{"compound": "Rh3In5AlTe", "space_group": "Fmm2", "method": "PBEsol", "D_calc [g/cc]": 8.71, "E_compound − E_competing phases [meV/atom]": 76, "Fermi-level density of states [per eV per atom]": 0.28}
{"compound": "sulvanite-type Cu3TaSe4", "space_group": "P-43m", "method": "r²SCAN+rVV10", "D_calc [g/cc]": 6.45, "cohesive energy [eV per atom]": 4.51}